Calculated properties

With HSE06, we obtain for Zn₂Ba₂Sb₂O [P6₃/mmc, hexagonal] (constrained to the Sr₂Zn₂Sb₂O lattice) a computed band gap of 1.0 eV.
Calculations on ordered Si₀.₅Sn₀.₅ [R-3m, rhombohedral] (uniaxial strain ε = -1% along [0001]) with OFR2 yield a computed band gap of 0.0 eV.
In experiments on unstrained ZnSe (cubic, F-43m), the band gap is 2.67 eV (300 K). Calculations on zinc-blende ZnSe (+2% (110) biaxial strain, out-of-plane dimension fixed) with HSE06 yield a computed band gap of 2.2 eV.
Calculations on HfZrO4 [Pc] with DSH+SOC yield a computed band gap of 6.6 eV.
With PBEsol, we obtain for In4AlAs5 [I-4] (remark: doubtful: the gap is so narrow that the bands may be crossed or inverted) a computed band gap of 0.1 eV.
With HSE06, we obtain for AlB₂N₃ [I-4m2, tetragonal] a computed band gap of 4.6 eV.
Calculations on PdSi₂ (palladium silicide) [I4/mcm, tetragonal] with LDA yield a computed band gap of 0.0 eV.
With optB88-vdW, we obtain for ordered CrSn₁.₅Ge₀.₅ [Amm2, orthorhombic] a computed band gap of 0.0 eV.